First-principles data

formula & case & functional & remark & Ni 2p3/2 binding energy shift relative to the substrate peak [eV] \\
\hline
bare NiSi(010), in the setting Pnma, whose b is the shortest axis & surface Ni atom (bonded to 4 Si, and to S of the adsorbate; level with the adsorbate-free surface's top heavy atom) beside adsorbed atomic S, coverage 0.89 per nm² & PBEsol ΔSCF on r²SCAN+rVV10 geometries & its lab check passed, but had no case like this; the thin slab distorts; the surface is metastable, as it has a lower form; a bond of the surface opens & -0.70 \\